First-principles data

According to r2SCAN+rVV10, the N4 O1 Sr8(111) surface (No. 216) (remark: may be polar) has a surface energy σ of 0.7 J/m2.

According to hybrid DFT (HSE06), Hf1 K3 Lu3 N1 O7 Rb1 (No. 26) has a calculated lowest direct bandgap of 4.19 eV.